Within r2SCAN meta-GGA, Fe8Co2Rh (C2/m) is found to have a mean Bader basin volume (Fe) of 11.4 Å³, a mean Bader basin volume (Co) of 11.9 Å³ and a mean Bader basin volume (Rh) of 16.1 Å³.

PrAu2Al2 (P4/nmm) was studied in r2SCAN meta-GGA, where its mean Bader basin volume (Pr) equals 21.1 Å³, its mean Bader basin volume (Au) equals 31.6 Å³ and its mean Bader basin volume (Al) equals 8.8 Å³.

Within r2SCAN meta-GGA, K$_3$Sc$_2$InO$_6$ (#12) is found to have a mean Bader basin volume (K) of 16.9 Å³, a mean Bader basin volume (Sc) of 8.6 Å³, a mean Bader basin volume (In) of 12.2 Å³ and a mean Bader basin volume (O) of 14.5 Å³.

MoNi5Zn4 (P4/mmm) was studied in r2SCAN meta-GGA, where its mean Bader basin volume (Mo) equals 13.8 Å³, its mean Bader basin volume (Ni) equals 12.0 Å³ and its mean Bader basin volume (Zn) equals 11.1 Å³.

Within r2SCAN meta-GGA, Ca$_2$Te$_2$O$_7$ (#8) is found to have a mean Bader basin volume (Ca) of 12.3 Å³, a mean Bader basin volume (Te) of 14.7 Å³ and a mean Bader basin volume (O) of 15.1 Å³.

Within r2SCAN meta-GGA, MgV$_3$Ru$_4$ (#123) is found to have a mean Bader basin volume (Mg) of 5.2 Å³, a mean Bader basin volume (V) of 9.1 Å³ and a mean Bader basin volume (Ru) of 19.4 Å³.

Y$_3$IrSn$_2$ (#62) was studied in r2SCAN meta-GGA, where its mean Bader basin volume (Y) equals 17.7 Å³, its mean Bader basin volume (Ir) equals 29.4 Å³ and its mean Bader basin volume (Sn) equals 37.3 Å³.

osmium tetrabromide (#61) was studied in r2SCAN+rVV10, where its mean Bader basin volume (Os) equals 15.5 Å³ and its mean Bader basin volume (Br) equals 30.7 Å³.

Within r2SCAN meta-GGA, MgIr2B2 (I4/mmm) is found to have a mean Bader basin volume (Mg) of 5.2 Å³, a mean Bader basin volume (Ir) of 19.0 Å³ and a mean Bader basin volume (B) of 8.2 Å³.

Within r2SCAN meta-GGA, Y$_5$Ru$_3$ (#12) is found to have a mean Bader basin volume (Y) of 17.8 Å³ and a mean Bader basin volume (Ru) of 33.8 Å³.

Sr$_2$Rh$_3$ZnSb$_4$ (#115) was studied in r2SCAN meta-GGA, where its mean Bader basin volume (Sr) equals 19.1 Å³, its mean Bader basin volume (Rh) equals 22.7 Å³, its mean Bader basin volume (Zn) equals 16.6 Å³ and its mean Bader basin volume (Sb) equals 25.8 Å³.

Ca$_3$Pd$_2$In$_2$ (#57) was studied in r2SCAN meta-GGA, where its mean Bader basin volume (Ca) equals 15.5 Å³, its mean Bader basin volume (Pd) equals 30.3 Å³ and its mean Bader basin volume (In) equals 34.2 Å³.

Na4CdU3N8 (R-3m) was studied in r2SCAN meta-GGA, where its mean Bader basin volume (Na) equals 8.9 Å³, its mean Bader basin volume (Cd) equals 16.6 Å³, its mean Bader basin volume (U) equals 15.6 Å³ and its mean Bader basin volume (N) equals 16.5 Å³.

6H-BaTcO$_3$ was studied in r2SCAN meta-GGA, where its mean Bader basin volume (Ba) equals 21.4 Å³, its mean Bader basin volume (Tc) equals 10.2 Å³ and its mean Bader basin volume (O) equals 12.0 Å³.

Within r2SCAN meta-GGA, La$_4$Ni$_3$Zn (#25) is found to have a mean Bader basin volume (La) of 25.3 Å³, a mean Bader basin volume (Ni) of 22.3 Å³ and a mean Bader basin volume (Zn) of 23.5 Å³.

Within r2SCAN meta-GGA, Sc$_6$Co$_2$Au (#71) is found to have a mean Bader basin volume (Sc) of 14.3 Å³, a mean Bader basin volume (Co) of 25.4 Å³ and a mean Bader basin volume (Au) of 37.7 Å³.